Compound; Space group; Theory; Formation energy [eV/atom]
ordered Sn0.1Ge0.3Si0.6; I-4m2; DFT (PBEsol); 0.06